DFT results

| compound | space group | method | volume [Å3/atom] |
|---|---|---|---|
| half-Heusler MgCuBi | - | PET-MAD-S 1.6 (machine-learned potential) | 21.4 |
| Ge2 Pd1 Pt1 | Pmc2$_{1}$, No. 26 | DFT-PBEsol | 16.0 |
| Al1 Ga3 Sb4 | P$\bar{4}$3m, No. 215 | PET-OMAD-S+D3(BJ) (machine-learned potential) | 27.7 |
| In1 Sn1 | Pm$\bar{3}$m, No. 221 | DFT-PBE | 27.4 |
| InGaN2 | Cm | DFT-PBEsol | 13.3 |
| cubic Rb$_{2}$TeBr$_{6}$ | - | PET-OMAD-S (machine-learned potential) | 34.3 |
| Al1 In1 N4 Sc2 | Cm, No. 8 | SevenNet-l3i5 (machine-learned potential) | 11.2 |
| Cs1 H2 Na1 O2 | Pm, No. 6 | SevenNet-0+D3(BJ) (machine-learned potential) | 17.9 |